Simulation summary

Compound	Functional	Result
nickel monoaluminide (110) on a rock salt-type niobium nitride (110) substrate	r²SCAN+rVV10	interfacial distance 1.90 angstrom
cubic barium sulfide (100)/cubic gadolinium titanate (100)	r²SCAN+rVV10	W_sep 0.540 J/m2; closest atomic contact across the interface 2.45 angstrom; interface dipole potential -0.509 eV